Simulation summary

one-shot HSE06 on r2SCAN+rVV10 orbitals and geometries predicts that an unsupported 5-cation-layer Hf0.5Zr0.5O2 (-111) slab cleaved from the monoclinic P21/c phase (1 additional O incorporated as peroxide at each surface, cell area 44 Å², Hf and Zr on alternating atomic planes) (remark: not checked against measurements; the k-mesh can miss a band edge) has a bulk-based electron affinity of the surface with the higher vacuum level of 2.71 eV and a χ (bulk CBM, lower-E_vac side) of 2.68 eV.

r2SCAN+rVV10 predicts that a free-standing (111) film of 5 cation layers cut from polar orthorhombic (Pca21) HfO2 (polar axis c, with 1 H2O taken up on each face and 1 × (H⁺ taken off on the positive face and H⁺ added on the negative face) per 45 Å² cell) (remark: not checked against measurements; sensitive to the arrangement of H; the k-mesh can miss a band edge) has a depth of the bulk conduction band minimum below the vacuum level of the positive polar face of 2.05 eV and an EA (bulk band edge, negative polar face) of 1.41 eV.

one-shot HSE06 on r2SCAN+rVV10 orbitals and geometries predicts that an unsupported 5-cation-layer ZrO2 (111) slab cleaved from the monoclinic P21/c phase (4 H2O(ads) per side per cell, cell area 49 Å²) (remark: not checked against measurements; sensitive to the arrangement of H; the k-mesh can miss a band edge) has an EA (bulk band edge, mean of both faces) of 1.83 eV.

r2SCAN+rVV10 gives an isolated TiO2(110) slab of 8 cation layers cleaved from bulk anatase (I41/amd) (no adsorbates) (remark: not checked against measurements; the k-mesh can miss a band edge) an EA (bulk band edge, mean of both faces) of 4.66 eV.

r2SCAN+rVV10 gives a freestanding Ga2O3 membrane with (-201) faces and 6 cation layers, taken from the β polymorph (C2/m) (indexed on a 12.2 × 3.0 × 5.8 Å cell, 2×1 cell, with 1 × (O replaced by 2 F) on each face per 45 Å² cell) (remark: not checked against measurements; the k-mesh can miss a band edge) an EA (bulk band edge, mean of both faces) of 6.62 eV.